Simulation summary

PBEsol+DMFT predicts that cubic Mn₅Fe₃Co₄Si₄ [No. 215] has a largest lasting moment of a d shell in the paramagnet of 2.903 μB and a largest instantaneous moment of a d shell of 3.195 μB.
PBEsol+DMFT predicts that tetragonal WRh [No. 123] has a largest lasting moment of a d shell in the paramagnet of 0.047 μB, a largest instantaneous moment of a d shell of 1.266 μB and a mass enhancement of the quasiparticles of 1.043.
PBEsol+DMFT predicts that wolframite-type InVO4 [P2/c] has a largest lasting moment of a d shell in the paramagnet of 0.012 μB and a largest instantaneous moment of a d shell of 1.453 μB.
PBEsol+DMFT predicts that Al incorporated on the Co sublattice in D019 WCo₃ [No. 194] (sublattice concentration 1/18) has a largest lasting moment of a d shell in the paramagnet of 0.246 μB and a largest instantaneous moment of a d shell of 1.471 μB.
PBEsol+DMFT gives Ni incorporated on the Co sublattice in cubic InCoSb [No. 216] (sublattice concentration 1/8) a largest lasting moment of a d shell in the paramagnet of 0.151 μB and a largest instantaneous moment of a d shell of 1.351 μB.
PBEsol+DMFT predicts that a 2D sheet of monoclinic NiTa₂S₆ [No. 12] (2L) has a largest lasting moment of a d shell in the paramagnet of 0.000 μB, a largest instantaneous moment of a d shell of 0.983 μB and a mass enhancement of the quasiparticles of 1.024.
PBEsol+DMFT gives Sr3Mn2O7 [I4/mmm] (remark: not the ground state) a largest lasting moment of a d shell in the paramagnet of 2.929 μB and a largest instantaneous moment of a d shell of 3.137 μB.
PBEsol+DMFT gives rhombohedral TiCr₃CuTe₈ [No. 160] a largest lasting moment of a d shell in the paramagnet of 3.320 μB and a largest instantaneous moment of a d shell of 3.544 μB.